Task: estimate the DFT-PBEsol result for the band of the antisymmetric Si-H stretch of SiH3 bonded to Si (2 modes per cell) at the reacting site after the step Si2H6(g) → SiH3* + SiH3* (at the two atoms of one dimer (bare Si and bare Ge)) on otherwise H-passivated Si(001)-(2×1) surface (2.4 nm² cell) (remark: the product may have lower forms).
Answer: mean length of the stretching bonds 1.500 Å